Computed values

Mg17Al11Pb (Cm)
functional: r²SCAN
crystallographic density Dx: 2.60 g/cm³
decomposition energy ΔEd (compound minus competing phases): 30 meV/atom
cohesive energy of the solid: 2.47 eV per atom
density of states at the Fermi level: 0.31 per eV per atom